DFT results

According to ωB97M-V/C-PCM//B3LYP-D4 with no outer waters, the aqueous equilibrium [IrCl2(H2O)4]⁺ + Cl⁻ ⇌ [IrCl3(H2O)3] + H2O (remark: the same calculation in ωB97M-V/SMD missed its lab check) has a binding constant expressed as log10 K at 25 °C of 11.9. At the HSE06-D3(BJ)//r2SCAN+rVV10 level, the reaction OH* + CF3C2H4SH → C3H4F3S* + H2O on a-Al2O3 with a surface OH coverage of 7.2 per nm² (1.11 nm² of surface per supercell) (remark: r2SCAN+rVV10 missed its lab check on barriers; a lower path may exist; one patch of a glass that a learned potential made; the slab has a lower form) shows an activation energy Ea referenced to the adsorbed state of 0.89 eV and a saddle-point energy relative to the isolated reactants of -0.09 eV. At the r2SCAN-D4/SMD//B3LYP-D4 level, H2O2-induced Ge–Si bond oxidation in aqueous medium for a cluster mimicking SiGe beneath a native oxide film (Ge(OSiH3)(SiH3)2-SiH3) (3 additional explicit water molecules, 1 M etchant, stepwise oxidation) (remark: this method missed its lab check; the change with temperature is unreliable; ωB97M-V's barriers for Ge and SiGe are far above those from measured etch rates) shows a decadic logarithm of the Eyring–Polanyi rate per bond in s⁻¹ at 80 °C with etchant at 1 mol dm⁻³ of -0.9. At the rev-vdW-DF2 level, the reaction Rh(EtCp)(chd)* → Rh(cyclo[C(CHCH3)CHCHCHCH])(chd)* + H* on Rh(211) (chd: 1,3-cyclohexadiene) (remark: this method missed its lab check) shows an activation barrier relative to the adsorbed reactant of 0.74 eV and an apparent activation energy relative to the gas-phase reactant of -2.89 eV. At the r2SCAN+rVV10 level, the reaction [C2H3O2]* + Mo(PhEt)2 → [C2H3O2]Mo(PhEt)* + PhEt (Mo(PhEt)2 = bis(ethylbenzene)molybdenum) at a full inhibitor layer of acetic acid (bound by AcOH → C2H3O2* + ½ H2; 5.6 per nm²), less one molecule per cell, on pristine (100) surface of TiN (1.78 nm² of surface per supercell) (remark: not checked against measurements; from a constrained structure, not a true saddle) shows a saddle-point energy relative to the isolated reactants of 2.38 eV and an activation energy Ea referenced to the adsorbed state of 3.45 eV. According to B3LYP-D4/C-PCM with no outer waters, [TiOCl3(OH)]2− in water (distorted square-pyramidal geometry, singlet state) has a d_min(Ti–Cl) of 2.417 Å, a longest bonded Ti–Cl distance of 2.478 Å, a d(Ti–O_oxo) of 1.656 Å and a Ti–OOH distance of 1.920 Å. According to r²SCAN, an O atom (bonded to 1 In and 2 Ga; 2.56 Å from the defect) at an O vacancy holding two H (charge 0; as two H on metals; the missing O was bonded to 1 In, 1 Ga and 2 Zn; nearest metals Ga at 1.8 Å, Zn at 2.0 Å, In at 2.2 Å, Zn at 2.3 Å and In at 3.6 Å) in a-InGaZnO4 model prepared by cooling at 270 K/ps (remark: such values missed their lab check; a learned potential made the glass) has a ¹⁷O QCC (C_Q) of 5.16 MHz and an asymmetry parameter η of the electric field gradient tensor of 0.68. At the LDA level, polar orthorhombic (Pca21) HfO2 with Be on 3.12% of the cation sites and compensating vacancies on 1.56% of the O sites (film orientation (111), biaxial strain 0%, alloy model: one Hf31BeO63 SQS, domain state: single, tensor axes: 1 = long axis, 3 = P direction from the fluorite reference) (remark: not checked against measurements) shows an effective thin-film piezoelectric coefficient d33,f (substrate-clamped, along the surface normal) of -1.28 pm/V. At the RPBE on r2SCAN+rVV10 geometries level, a single Hf adatom on freestanding monolayer graphene with a divacancy edged by 4 alternating N and O dopants (remark: not checked against measurements; leaving the opening costs more) shows an energy barrier for passing through the monolayer from its lowest-energy site of 2.94 eV. At the RPBE on r2SCAN geometries level, substitutional Ti on the Mo site in amorphous MoN (average over sites) (remark: not checked against measurements; a learned potential made the glass; sites were chosen for an easy hop of the host's atom) shows a jump barrier into an adjacent molybdenum vacancy of 0.99 eV. At the r2SCAN with HSE06 band edges level, the point defect Ba_Ge in tetragonal ordered Ge0.25Si0.75 (space group P-4m2, tetragonal) (alloy with ordered site occupancies) (remark: this method missed its lab check) shows a maximum stable charge state, q_max of 0.00 e and a lowest value of q among the stable charge states of -1 e. At the r2SCAN+rVV10//rev-vdW-DF2 level, CH3CCH2 adsorbed on the Si-terminated C54 TiSi2(111) surface (remark: the same calculation in rev-vdW-DF2 missed its lab check) shows a formation energy with CH4(g) and H2(g) as reference states of 2.56 eV. At the r2SCAN+rVV10 level, the reaction Bi (adatom) + As (top layer) → Bi (top layer) + As (adatom) (an adatom's exchange into the top layer) on bare GaAs(110) (slab model with a 1.35 nm² lateral cell) shows a lower-bound estimate of the transition structure's imaginary frequency of 72 cm-1. At the r²SCAN level, an O atom (bonded to 2 In and 2 Zn; to 3 In and 1 Zn without the defect; 1.59 Å from the defect) at an O vacancy holding one H (charge +1; as H on metal; the missing O was bonded to 3 In and 1 Zn; nearest metals Zn at 1.6 Å, In at 2.1 Å, In at 2.6 Å, Zn at 3.0 Å and In at 3.0 Å) in non-crystalline In–Ga–Zn oxide with [In]:[Ga]:[Zn] = 5:1:3 (remark: not checked against measurements; a learned potential made the glass; without the cell's charged background, about 0.2 eV higher per unit of positive charge; with the core hole its sign may differ) shows an initial-state ΔBE(O 1s) vs. the O mean in the defect-free film of -0.25 eV and an initial-state chemical shift of the O 1s XPS binding energy from the same atom's defect-free value of 0.05 eV. According to GGA-PBEsol, decohesion at a (0001) layer of niobium atoms substituting for cobalt in hexagonal Co (space group P63/mmc, hexagonal) (1 Nb per 4 primitive in-plane unit cells (planar density 4.78 × 10¹⁴ cm⁻²), electrically neutral cell, fracture plane between layers initially 1.98 Å apart) (remark: not checked against measurements) has an energy per unit cross-sectional area to cleave into two relaxed surfaces of 4.91 J/m². According to rev-vdW-DF2//r2SCAN+rVV10, the reaction Hf(NMe2)4 → Hf(NMe2)3* + NMe2* (dissociative adsorption) on bare hexagonal La2O3(0001) (1.20 nm² cell) (remark: r2SCAN+rVV10 missed its lab check on barriers; the saddle may be that of another motion) has an Ea (relative to the adsorbed state) of 0.92 eV, an energy of the transition state above the separated reactants of -1.22 eV, a reverse activation energy of 0.04 eV and a maximum uphill energy along the reaction pathway, from any state to any later one of 0.92 eV. According to LDA on PBEsol geometries, Si randomly substituted for W in hexagonal WC (space group P-6m2, hexagonal) (concentration 24% on the tungsten sublattice, 11.8 per 100 sites overall) (remark: some light atoms bonded to each other) has an electronic density of states at the Fermi energy, N(EF) of 0.24 states/(eV atom). According to TASK on r2SCAN geometries, hexagonal ZnO (P63mc) in which Zr substitutes for 2.08% of the Zn (dopant concentration 8.8×10²⁰ cm⁻³) (periodic charge-neutral doping, pristine r2SCAN lattice constants, SOC not included) (remark: the same calculation in HSE06 missed its lab check) has a Moss–Burstein shift from rigid-band filling of the pure host to the same electron concentration of 1.584 eV, a m*_opt (undoped host, rigid bands, same electron concentration) of 0.506 m₀ and an unscreened free-carrier plasma energy from rigid filling of the undoped host's conduction bands to the same electron concentration of 2.19 eV. At the r2SCAN+rVV10 on r2SCAN geometries level, interstitial In in a-SiN:H with 20 at.% H (charge state q = +1, arithmetic mean over cells) (remark: not checked against measurements; the glass is a bond-switching model; the guest binds to a flaw of the glass in some cells) shows a barrier for 10 Å migration out of its deepest site of 2.41 eV. At the r²SCAN level, the (H_i + F_O) complex in rock-salt MgO (defect charge of 0) shows a Mg Bader charge averaged over 3 atoms located 2.1 Å from the center of the defect of 1.66 e, a Mg Bader charge averaged over 3 atoms located 2.4 Å from the center of the defect of 1.67 e, an O Bader charge averaged over 3 atoms located 3.0 Å from the center of the defect of -1.66 e, an O Bader charge averaged over 3 atoms located 3.2 Å from the center of the defect of -1.66 e, a Bader charge of one Mg atom 3.5 Å from the defect center of 1.67 e and a Bader charge of one Mg atom 3.8 Å from the defect center of 1.67 e. According to transition-state theory on rev-vdW-DF2//r2SCAN+rVV10, MoO2Br2 adsorbed on a full inhibitor layer of bis(dimethylamino)dimethylsilane (bound by SiMe2(NMe2)2 → SiC6H17N2* + ½ H2; 2.0 per nm²), less one molecule per cell, on Mo(110) (clean surface) (1.54 nm² of surface per supercell) (remark: not checked against measurements; with estimated vibrations) has an Arrhenius activation energy Ea,des for desorption of the intact molecule, T = 400 °C of 5.31 eV, a lg(k_des/s⁻¹), molecular desorption, T = 250 °C of -33.0, a lg(k_des/s⁻¹), molecular desorption, T = 400 °C of -21.6 and a lg(k_des/s⁻¹), molecular desorption, T = 550 °C of -14.3. At the GGA-PBEsol level, the point defect Mn_Ni in cubic NiAl (space group Pm-3m, cubic) (remark: it's magnetic in only some functionals) shows an on-site magnetic moment of the Mn point defect, component along the net moment of the supercell of 1.55 μB. According to HSE06 + Boltzmann transport with a constant mean free path, TaNiGe (space group Pnma) (r2SCAN structure, axes b < a < c) (remark: the same calculation in r2SCAN missed its lab check) has an apparent Hall density at T = 295 K based on the magnitude of the average RH of 2.29 ×10²² cm⁻³ and a Hall mobility per nanometre of carrier mean free path (T = 295 K) of 1.37 cm² V⁻¹ s⁻¹. According to r2SCAN+rVV10, polar orthorhombic (Pca21) HfO2 with Sc on 12.5% of the cation sites and compensating vacancies on 3.12% of the O sites (cell and ions relaxed to zero stress, single Hf28Sc4O62 SQS cell, single-domain state, 1 along the long axis, 3 along P measured from the fluorite phase) has a frozen-ion piezoelectric stress coefficient e33 of 0.52 C m⁻², an e33 − e33^(0), with e33^(0) the clamped-ion term of -1.49 C m⁻² and a frozen-ion elastic constant C33 of 446 GPa.